DFT results

cubic Ba2O6PdZr (Fm-3m) by GGA-PBEsol (remark: doubtful) → mh* (harmonic average over directions) 2.421 m_e